First-principles data

## orthorhombic ZnNiB in Pmn21
DFT-PBEsol results
V/N: 10.5 A^3/atom